Simulation summary

WC run on KMg4Sb3 [#166] finished: orientationally averaged effective hole mass (harmonic average) = 0.247 m₀, Hill shear modulus = 19.17 GPa, modulus of elasticity (Hill average) = 47.28 GPa, C11 = 65.80 GPa, C12 = 25.83 GPa
LDA run on BGa3P4 [#25] finished: orientationally averaged effective hole mass (harmonic average) = 0.229 m₀
PBEsol run on La2LuAlO6 [P21/c] finished: orientationally averaged effective hole mass (harmonic average) = 1.395 m₀, Hill shear modulus = 80.73 GPa, modulus of elasticity (Hill average) = 209.0 GPa, Poisson's ratio (Voigt–Reuss–Hill average) = 0.295, polycrystalline longitudinal sound velocity = 6.047 km/s
LDA+SOC run on BaNa2S2 [#139] finished: orientationally averaged effective hole mass (harmonic average) = 0.638 m₀
PBEsol run on Cl5CsMgRb2 [#71] (remark: doubtful) finished: orientationally averaged effective hole mass (harmonic average) = 3.051 m₀
SCAN run on AgRhS2 [P3m1] finished: orientationally averaged effective hole mass (harmonic average) = 1.157 m₀, ΔE (vs. R-3m phase) = 72.14 meV per atom
LDA run on β-strontium cyanamide, under an applied pressure of 4 GPa finished: orientationally averaged effective hole mass (harmonic average) = 0.816 m₀
PBEsol run on I5In2K3 [#139] finished: orientationally averaged effective hole mass (harmonic average) = 0.345 m₀, Hill shear modulus = 6.23 GPa, modulus of elasticity (Hill average) = 16.34 GPa, C11 = 23.16 GPa, C12 = 16.63 GPa
PBEsol run on Ba5O15V4 [#164] finished: orientationally averaged effective hole mass (harmonic average) = 1.241 m₀, Hill shear modulus = 39.79 GPa, modulus of elasticity (Hill average) = 106.8 GPa, C11 = 220.4 GPa, C12 = 83.05 GPa
LDA run on Ag2Br3ClCsTl [#1] finished: orientationally averaged effective hole mass (harmonic average) = 0.676 m₀
r2SCAN run on BrCdCl5Fr2Mn [#8] (remark: doubtful) finished: orientationally averaged effective hole mass (harmonic average) = 3.053 m₀
LDA run on lithium aluminum telluride [#140] (remark: doubtful) finished: orientationally averaged effective hole mass (harmonic average) = 0.395 m₀
r2SCAN+D3(BJ)-ATM run on AlGa3SiO8 [Cm] (remark: doubtful) finished: orientationally averaged effective hole mass (harmonic average) = 4.044 m₀
r2SCAN run on RbNaPH [P3m1] finished: orientationally averaged effective hole mass (harmonic average) = 1.255 m₀
r2SCAN run on Al5As3PSb [#160] finished: orientationally averaged effective hole mass (harmonic average) = 0.294 m₀
r2SCAN run on SrCaLi2P2 [P-3m1] finished: orientationally averaged effective hole mass (harmonic average) = 0.299 m₀